Calculated properties

compound  space group  case  method  remark  result
ordered SnS0.5Se0.5  R3m, no. 160  neutral vacant Sn site (next to 3 Se), relative to the pure elements, supercell of 28 atoms  rVV10  doubtful: it relaxed to a cell whose proportions differ from the given one's by over 8%  formation energy 1.38 eV
PtCu3  Pm-3m, no. 221  (111) surface, 8.5 Å thin film  LDA  doubtful  density of states within about 0.2 eV of the Fermi level 0.374 states/eV per atom
Ni8Cu  I4/mmm, no. 139  -  MEAM (force field)  -  shear modulus (Hill average) 88.12 GPa; Young's modulus (Hill average) 227.8 GPa; elastic constant C11 327.4 GPa; elastic constant C12 74.04 GPa; elastic constant C13 148.1 GPa; elastic constant C33 251.7 GPa
TlInF3  C2/m  (010) surface, 4.4 Å film  LDA  -  electron affinity 3.62 eV